Computed values

| formula | space group | system | functional | remark | result |
|---|---|---|---|---|---|
| m-ZrO2 | - | magnesium substituting for zirconium complexed with chlorine substituting for oxygen, charge -2, spin 1/2, on the O site with 3 Zr at a mean 2.09 Å, about C1 symmetry, nucleus: O with 4 Zr at 2.12 to 2.29 Å, 2.12 Å from the atom with the most spin | HSE06 | - | a_iso(¹⁷O) 1.27 MHz; A_dip(¹⁷O) (A∥ = A_iso + 2A_dip) -6.57 MHz; ¹⁷O CQ -0.37 MHz; EFG asymmetry parameter η 0.73; site spin magnetisation (Voronoi-cell integration) 0.073 electrons; PAW-sphere p spin population of the atom 0.015 electrons |
| hydroxylated (111) surface of bixbyite-type In2O3, bearing 3.4 bridging OH groups per square nanometre | - | reaction O-H* + SnI4 → O-SnI3* + HI (first ligand exchange), 1.78 nm² supercell | transition-state theory on r2SCAN+rVV10 | this method missed its lab check on barriers; a lower path may exist; the products lie above the transition state; the saddle may be that of another motion | log rate (base 10, s⁻¹ per free site) with the gas at 1 Torr as the initial state, at 400 °C 2.4; log10[k(100 °C)/s⁻¹], starting from the adsorbed state -5.7; log10[k(200 °C)/s⁻¹], starting from the adsorbed state -1.5; log10[k(300 °C)/s⁻¹], starting from the adsorbed state 1.2; log10[k(400 °C)/s⁻¹], starting from the adsorbed state 3.1 |
| clean silicon (111) surface with a 2×2 array of adatoms | - | reaction GeH3CH3(g) → GeH2CH3* + H* (dissociative adsorption; GeH2CH3 goes to the Si rest atom and H to the Si adatom) at an adatom and the nearest rest atom (bare Si and bare Si), 1.54 nm² supercell | r2SCAN+rVV10 | not checked against measurements | adsorption energy of the reactant before it reacts (negative values mean binding) -0.33 eV; reaction energy relative to the separated reactants -2.13 eV |
| a-In–Ga–Zn–O with cation ratio In:Ga:Zn = 2:1:2 | - | O atom (bonded to 3 In; 3.16 Å from the defect) at an O vacancy with one H 2.2 Å away (charge -1; as H on metal; the missing O was bonded to 3 In and 1 Ga; the metals nearest to the vacant site are Ga at 1.6 Å, In at 2.2 Å, In at 2.5 Å, In at 2.5 Å and Ga at 3.4 Å) | r2SCAN | such values missed their lab check; a learned potential made the glass; it may ionize in a larger cell; metals trap two of the electrons, and in HSE06 such forms are almost never as stable as charge +1 | ¹⁷O NMR quadrupolar coupling parameter C_Q 5.68 MHz; EFG asymmetry parameter η 0.76 |
| aqueous-phase oxidation of SiHF2-SiH3 (a model cluster for silicon) by ClO⁻ at the Si-Si bond | - | 3 extra explicit H2O, [etchant] = 1 M, multistep oxidation pathway | ωB97M-V/C-PCM//B3LYP-D4 | this method missed its lab check | ΔG of the reactant complex vs. separated reactants (25 °C) 20.3 kJ/mol; Gibbs energy change from the separated reactants to the first intermediate (adduct) at 25 °C 10.9 kJ/mol; Gibbs energy ΔG of the 2nd intermediate (addition complex) relative to the infinitely separated reactants at 25 °C -21.0 kJ/mol; Gibbs energy of the third transition state relative to the separated reactants (Si-O forms, Si-Si breaks and O-Cl breaks, 25 °C) 3.3 kJ/mol; relative Gibbs energy of the post-reaction complex (25 °C, separated reactants as zero) -524.0 kJ/mol |
| Ni3Al | Pm-3m | interstitial chlorine diffusion, P_HCl = P_H2 = 1 bar, hypothetical dilute solution with compound formation suppressed | PBEsol + harmonic transition-state theory on rescaled r2SCAN geometries and vibrations | not checked against measurements; run without spin, though r2SCAN would give the crystal moments; the small cell strains the interstitial, raising its energy; the small cell strains the saddle, raising its energy | log10 permeability in atoms/(m·s) at 100 °C -61.5; log10 permeability in atoms/(m·s) at 400 °C -26.3; log10 permeability in atoms/(m·s) at 800 °C -9.8 |
| adsorbed Ta(CH3)2(NH)Cl species on the N-terminated (10-11) facet of ε-phase TaN | - | - | RPBE//rev-vdW-DF2 | the same calculation in rev-vdW-DF2 missed its lab check; some starts fell apart, so it may be short-lived | reaction energy of formation from solid tantalum and the gases CH4, HCl, NH3 and H2 -2.00 eV |
| h-BN | P63/mmc | N on B's site next to O on N's site, at the measured lattice, charge 0, spin 1/2, about Cs symmetry, nucleus: B with 1 O at 1.37 Å and 2 N at 1.43 to 1.45 Å, 2.9 Å from the atom with the most spin, mean of 2 alike | HSE06 | in a test radical the isotropic part was over 25% off the all-electron value | smallest-magnitude principal value of the ¹¹B hyperfine tensor -0.57 MHz; intermediate-magnitude principal value of the ¹¹B hyperfine tensor -1.05 MHz; principal ¹¹B hyperfine coupling constant with the largest absolute value 1.24 MHz; part of the ¹¹B hyperfine constant a_iso due to core-electron spin polarization -0.30 MHz |
| alpha-quartz SiO2 | P3221 | tin substituting for silicon complexed with aluminum substituting for silicon, charge 0, C1 symmetry, local vibrational mode: the only one, mostly of atoms other than the defect's Al, in a phonon gap | HSE06 at r2SCAN's lattice | its lab check passed, but had no case like this | harmonic vibrational frequency 1062 cm⁻¹ |
| β-Ga2O3 | C2/m | fluorine substituting for oxygen complexed with beryllium substituting for gallium, charge +1, at a 4-fold site of Ga and a 3-fold site of O, C1 symmetry, atom: the defect's Be, with 3 O and 1 F as neighbours | r2SCAN | a nearby empty level may soften the modes too much | highest single-atom vibrational wavenumber with all other atoms frozen 728 cm⁻¹; ν̃_E (intermediate-stiffness axis, all other atoms fixed) 579 cm⁻¹; Einstein-oscillator wavenumber ν̃_E for one atom vibrating along its axis of smallest force constant in an otherwise rigid lattice 413 cm⁻¹ |
| wurtzite CdS | P63mc | platinum substituting for cadmium | DD-RSH-CAM | - | emission linewidth at 300 K for electron capture by the +1 charge state 0.36 eV |
| N2O* → NO* + N* on Ru(0001) precovered with 1.3 cod nm⁻² | - | 1.59 nm² cell, cod: 1,5-cyclooctadiene | RPBE//rev-vdW-DF2 | - | barrier height from the adsorbed reactant to the transition state 0.11 eV; activation barrier for the back reaction starting from separately adsorbed products 2.37 eV; transition-state energy referenced to the vapor-phase reactant -0.07 eV |
| A-type La2O3 | - | yttrium substituting for lanthanum complexed with aluminum substituting for lanthanum, charge -1, spin 1/2, about Cs symmetry, nucleus: La with 7 O at 2.34 to 2.74 Å, 6.64 Å from the atom with the most spin, mean of 2 alike | HSE06 | - | site spin magnetisation (Voronoi-cell integration) 0.004 electrons; integrated d spin density inside the atomic PAW sphere 0.002 electrons; atomic f spin population ρf (PAW sphere) 0.001 electrons |
| interstitial N at the Σ5 (310)[001] symmetric tilt grain boundary in bcc Mo | - | one N atom per 0.31 nm² of boundary, pulled along its normal at 0 K with the lateral lattice held, 52-site bicrystal 5.2 Å across at its narrowest with boundaries 13 Å apart, strain counted from the clean bicrystal's length, tension positive | PBEsol | not fully relaxed; a rearranged structure's, as it has already given way in part | normal stress at 15% strain 19.2 GPa; normal stress at 18% strain 18.1 GPa; normal stress at 21% strain 18.4 GPa |
| H at a subsurface interstitial site of the C54-phase TiSi2(131) surface terminated by both Si and Ti | - | axes a < b < c, the most weakly bound atom of an adsorbed layer of 9.5 H atoms/nm² (7 per cell), with the others left on the surface, most stable site 2.15 to 4.3 Å deep | rev-vdW-DF2 | - | signed vertical distance of H above the clean slab's top atoms -3.57 angstrom; shortest H–Si distance 1.80 angstrom; shortest H–Ti distance 1.83 angstrom; distance from H to its nearest H neighbor in the adlayer 4.85 angstrom; Bader effective charge of H -0.58 e |
| wurtzite AlN | P63mc | Os on Al's site, charge 0, spin 1/2, about Cs symmetry, nucleus: N with 3 Al at 1.85 to 1.88 Å and 1 Os at 2.04 Å, 2.04 Å from the atom with the most spin, mean of 2 alike | r2SCAN on HSE06 geometries | in a test radical the isotropic part was over 25% off the all-electron value | isotropic ¹⁴N hfcc 7.95 MHz; dipolar hyperfine coupling T of ¹⁴N (A∥ = A_iso + 2T) 4.41 MHz |